crystal; symmetry; system; theory; theoretical Eg [eV]
TiMo2; -; (110) film, about 11 Å thick, with Nb for the outermost Ti; HSE12s+SOC; 0.00
CsI2Br; Pnma; (001) surface, 14.5 Å film; TASK; 2.59
Nb5V; C2/m; (100) surface, 14.5 Å film; HSE06; 0.00
NiAg₂Cu₄; R3m, #160; -; HSE06; 0.00
SrLaO4; C2/m; -; r2SCAN; 0.00
OsOCl₂; Immm, #71; freestanding sheet, 3 layers; HSE06+D3(BJ); 0.00
AgAl; P2₁/m, #11; (001) face, 19.9 Å film; PBEsol; 0.00
Gd2Ge2O7; C2/m; (110) surface, 5.5 Å film; HSEsol; 4.92
C14 HfFe2; P63/mmc; (10-10) surface, 8.4 Å film; PBEsol; 0.00
Ti₂CO; -; film, in (110) orientation,, about 8 Å thick, with Ni for the outermost Ti; HSE06; 0.00
Zr₅Mo; P4/mmm, #123; (101) face, 9.5 Å film; SOGGA; 0.00
In₂AsBi; I4̄2d, #122; -; r2SCAN; 0.00